Relaxed structures from a DFT study of the aqueous cleavage of the Si-N bond of Si(OSiH3)2(NH2)-NHSiH3 (a cluster model of silicon oxynitride) by H2F3⁻; 3 further explicit waters

They can include metastable forms and fragments. Learned potentials proposed many of the starting structures.

The reactants' complex (3 F, 20 H, 2 N, 5 O and 4 Si atoms, charge -1, singlet), relaxed in B3LYP-D4 in a continuum of water:
34
pbc="F F F"
N 0.316 0.156 -1.536
Si 0.198 0.761 0.158
O 1.626 0.432 0.826
Si 2.525 -0.307 2.001
O -1.005 -0.119 0.763
Si -2.448 -0.233 1.558
N -0.066 2.425 0.181
Si 1.016 3.7 0.66
F -2.167 0.658 -2.534
F -2.842 2.11 -0.866
F 0.262 -2.486 -1.46
O -0.316 -3.42 0.943
O -2.323 -2.066 -2.183
O 2.862 -2.454 -0.948
H 1.125 0.527 -2.046
H -0.55 0.409 -2.07
H 3.901 -0.47 1.488
H 1.928 -1.622 2.327
H 2.531 0.555 3.206
H -3.489 -0.686 0.613
H -2.808 1.082 2.136
H -2.286 -1.227 2.644
H -1.008 2.707 -0.11
H 1.286 3.683 2.12
H 2.318 3.572 -0.039
H 0.375 4.985 0.299
H -2.565 1.452 -1.635
H 0.364 -0.905 -1.554
H -0.103 -3.045 0.051
H 0.042 -2.774 1.569
H -1.395 -2.271 -1.927
H -2.331 -1.094 -2.31
H 3.132 -1.553 -1.177
H 1.894 -2.482 -1.151

The products' complex (3 F, 20 H, 2 N, 5 O and 4 Si atoms, charge -1, singlet), relaxed in B3LYP-D4 in a continuum of water:
34
pbc="F F F"
N 2.1 -2.325 0.586
Si 0.576 -1.082 0.541
O -0.1 -2.067 -0.743
Si -0.198 -1.771 -2.347
O -0.725 0.048 0.563
Si -2.223 0.017 1.191
N -0.28 2.393 -1.146
Si 1.264 2.625 -1.903
F 1.407 -0.238 1.803
F -0.144 -2.095 1.713
F 1.445 -0.151 -0.6
O 0.553 2.081 3.012
O -0.654 3.837 1.196
O -1.383 -4.307 0.137
H 2.537 -2.367 1.511
H 1.813 -3.276 0.343
H -1.055 -2.832 -2.939
H -0.815 -0.456 -2.655
H 1.127 -1.834 -3.019
H -2.225 -0.003 2.678
H -3.014 -1.152 0.719
H -2.927 1.252 0.751
H 0.781 1.272 2.513
H 1.22 3.952 -2.572
H 1.635 1.622 -2.936
H 2.32 2.651 -0.864
H 2.831 -2.055 -0.078
H -0.92 -3.488 -0.168
H -0.536 3.371 0.318
H 0.116 2.675 2.361
H -1.612 3.845 1.344
H -0.408 1.489 -0.668
H -1.416 -4.2 1.099
H -1.091 2.568 -1.742

An intermediate (3 F, 20 H, 2 N, 5 O and 4 Si atoms, charge -1, singlet), relaxed in B3LYP-D4 in a continuum of water:
34
pbc="F F F"
N -0.162 -1.463 0.597
Si -0.081 -0.165 -0.835
O -1.533 -0.759 -1.385
Si -2.537 -0.374 -2.631
O -0.151 1.064 0.305
Si 0.229 2.671 0.138
N 1.453 -0.78 -1.362
Si 2.26 -0.348 -2.84
F 1.712 -1.016 2.733
F 0.446 0.029 4.33
F -0.021 1.01 -2.121
O -2.865 -1.425 1.971
O 3.188 0.338 0.922
O -1.587 0.864 2.736
H 0.543 -1.313 1.339
H 1.061 -0.47 3.575
H -3.697 -1.295 -2.549
H -1.87 -0.56 -3.943
H -3.025 1.022 -2.522
H 1.533 2.852 -0.537
H -0.828 3.399 -0.603
H 0.312 3.218 1.513
H 1.783 -1.652 -0.949
H 2.747 1.053 -2.828
H 1.429 -0.543 -4.055
H 3.441 -1.245 -2.948
H -0.034 -2.417 0.248
H 2.701 0.101 0.111
H -1.088 -1.458 1.054
H -2.509 -0.567 2.314
H 2.683 -0.123 1.63
H -3.535 -1.173 1.319
H -0.899 0.593 3.384
H -1.098 0.929 1.889

An intermediate (3 F, 20 H, 2 N, 5 O and 4 Si atoms, charge -1, singlet), relaxed in B3LYP-D4 in a continuum of water:
34
pbc="F F F"
N 1.147 1.493 0.656
Si -0.424 0.918 -0.343
O -1.271 0.797 1.166
Si -2.848 1.098 1.5
O -1.772 0.357 -1.25
Si -2.199 0.368 -2.821
N 0.207 -0.943 -0.147
Si -1.031 -2.244 -0.116
F -0.787 2.561 -0.554
F 2.125 -0.847 1.861
F 0.58 0.98 -1.76
O -0.02 -0.46 3.353
O 3.958 -1.277 0.107
O 3.233 0.213 -2.126
H 0.874 2.19 1.353
H 1.633 0.732 1.167
H -3.321 2.372 0.902
H -2.964 1.2 2.978
H -3.753 0.012 1.048
H -1.349 -0.534 -3.643
H -3.602 -0.11 -2.92
H -2.127 1.731 -3.413
H 0.84 -1.034 0.676
H -0.35 -3.451 0.412
H -2.145 -1.882 0.772
H -1.476 -2.507 -1.498
H -0.512 0.001 2.641
H 1.838 1.937 0.046
H 0.84 -0.663 2.911
H 0.828 -1.118 -0.947
H 4.798 -0.96 0.47
H 3.281 -1.115 0.827
H 3.467 -0.301 -1.318
H 2.306 0.486 -1.992

An intermediate (3 F, 20 H, 2 N, 5 O and 4 Si atoms, charge -1, singlet), relaxed in B3LYP-D4 in a continuum of water:
34
pbc="F F F"
N 0.892 1.415 0.658
Si -0.77 0.502 0.32
O -0.969 0.326 1.944
Si -2.061 -0.397 2.951
O -1.276 1.817 -0.532
Si -2.598 2.206 -1.444
N 0.174 -0.801 -0.545
Si -0.609 -2.366 -0.975
F -2.225 -0.354 -0.026
F 2.376 -0.945 0.973
F 1.308 0.096 -2.691
O 1.202 -2.319 2.864
O 1.722 2.542 -1.952
O 3.578 -0.656 -1.415
H 1.274 1.864 -0.194
H 0.761 2.155 1.352
H -3.4 0.22 2.795
H -1.58 -0.18 4.334
H -2.15 -1.85 2.68
H -2.75 1.262 -2.576
H -3.83 2.198 -0.619
H -2.368 3.572 -1.968
H 1.045 -0.99 0.027
H 0.494 -3.22 -1.47
H -1.204 -2.962 0.235
H -1.593 -2.136 -2.048
H 0.438 -2.728 2.434
H 1.609 0.761 1.017
H 1.653 -1.804 2.142
H 0.596 -0.394 -1.459
H 1.586 1.621 -2.312
H 2.671 2.71 -2.044
H 2.794 -0.388 -1.949
H 3.209 -0.779 -0.508

An intermediate (3 F, 20 H, 2 N, 5 O and 4 Si atoms, charge -1, singlet), relaxed in B3LYP-D4 in a continuum of water:
34
pbc="F F F"
N -0.169 1.183 -1.094
Si 0.225 -0.497 -1.126
O 1.681 -1.108 -1.665
Si 2.189 -1.897 -3.015
O -0.809 -1.605 -0.433
Si -2.066 -2.51 -0.98
N 1.072 -0.329 0.659
Si 2.182 -1.66 1.116
F -0.507 -0.684 -2.676
F 1.656 2.51 1.043
F 0.167 2.706 2.787
O -2.113 3.717 1.83
O -2.592 1.318 0.459
O -1.073 0.278 2.596
H 0.973 2.61 1.86
H -0.426 1.621 -1.975
H 1.351 -3.09 -3.288
H 2.173 -1.007 -4.203
H 3.583 -2.334 -2.762
H -1.633 -3.464 -2.031
H -3.159 -1.66 -1.514
H -2.583 -3.28 0.178
H 0.311 -0.236 1.359
H 2.249 -1.687 2.597
H 1.652 -2.946 0.627
H 3.521 -1.369 0.569
H 0.36 1.829 -0.509
H -2.52 2.21 0.868
H -1.901 4.48 1.271
H -1.244 3.415 2.193
H -1.799 1.263 -0.132
H 1.575 0.57 0.722
H -0.619 1.129 2.786
H -1.708 0.522 1.885
